When trigonal thallium(I) nitrite (10-10) [P3121, No. 152] (11.1 Å film) is calculated with HSE06 hybrid DFT, the conduction band minimum below the vacuum level is 2.80 eV.
We ran DFT (PBEsol) on Cu incorporated on the Au sublattice in tetragonal CrPd2Au [P4/mmm, No. 123] (1 in 8) and found that its average DOS within approximately ±0.4 eV of the Fermi level is 0.891 states/eV per atom, its spin polarization P close to the Fermi level is 75.72 %, its net spin magnetic moment per cell is 26.25 μ_B and its maximum local spin moment is 3.203 μ_B.
We ran r2SCAN meta-GGA on a (100)-oriented slab of Pd4Au4Bi (about 9 Å thick (on the ordered crystal's own axes)) and found that its WF is 4.73 eV.
When neutral N at an interstitial site in cubic Ni3Sb [Pm-3n, No. 223] (32-atom cell) is calculated with MS-B86bl, the average DOS within approximately ±0.4 eV of the Fermi level is 0.843 states/eV per atom.
We ran MACE-MPA-0 (machine-learned potential) on a neutral Pt vacancy (site 2 of 3) in monoclinic BaPt3 [C2/m, No. 12] (36-atom cell, Pt-rich) and found that its E_f is 0.60 eV.
We ran DFT (PBEsol) on Bi incorporated on the Si sublattice in hexagonal Ti2SiN [P63/mmc, No. 194] (1 in 8) and found that its substitution energy E_sub is 2.29 eV.
We ran DFT (PBEsol) on a (10-10) film of MgZrAl (about 14 Å thick (on the ordered crystal's own axes), with In for the outermost Al) and found that its average nearest-neighbor distance ⟨d_NN⟩ is 2.858 Å, its thickness between the outermost atoms is 11.86 Å and its substituent–host nearest-neighbor distance in the film is 2.866 Å.
We ran DFT (PBEsol) on a neutral Au antisite on the Zn site in orthorhombic Ba4Au3Zn [Pmm2, No. 25] (32-atom cell) and found that its average DOS within approximately ±0.4 eV of the Fermi level is 0.729 states/eV per atom.
We ran DFT-LDA on a neutral Te vacancy (site 1 of 2) in monoclinic Y4SiPTe2 [P2/m, No. 10] (32-atom cell) and found that its average DOS within approximately ±0.4 eV of the Fermi level is 0.381 states/eV per atom.
We ran v2-sregTM on HfZr2MoC4 [C2/m] and found that its calculated VBM–CBM gap is 0.00 eV.
We ran MS-B86bl on hexagonal Hf6PtP2 (10-10) [P-62m, No. 189] (19.0 Å film) and found that its WF is 3.72 eV.
When rhombohedral YHfP2 (11-20) [R-3m, No. 166] (3.8 Å film) is calculated with WC (remark: doubtful), the average DOS within approximately ±0.2 eV of the Fermi level is 0.502 states/eV per atom.
We ran DFT (PBEsol) on the (001) surface of MoFe2B4 [Immm] (18.8 Å film) and found that its total magnetic moment per atom is 0.28 μB per atom.
We ran HISS on S incorporated on the N sublattice (next to 3 Mo and 2 Zr) in hexagonal ZrMoN2 [P-6m2, No. 187] (1 in 16) and found that its average DOS within approximately ±0.4 eV of the Fermi level is 0.270 states/eV per atom.
When Ni substituting for Ag (6-fold site) in MgLaAg [P-62m] (1 in 9) is calculated with r2SCAN meta-GGA, the average DOS within approximately ±0.4 eV of the Fermi level is 0.912 states/eV per atom.
When hexagonal TaWCN (11-20) [P-6m2, No. 187] (4.4 Å film) is calculated with HSE06 hybrid DFT (remark: doubtful: it includes the strain energy of another functional's geometry), the surface energy γ is 3.63 J m-2.